Q: What does r²SCAN give for ZnSi2P3 (Imm2)?
A: The hyperbolic bandwidth is 1.42 eV and the average interband dielectric loss factor ε″ over the 800–2500 nm band is 0.95.

Task: estimate the r²SCAN result for La2Pt3Zn4Ga (#115).
Answer: hyperbolic bandwidth 0.00 eV and average interband dielectric loss factor ε″ over the 800–2500 nm band 40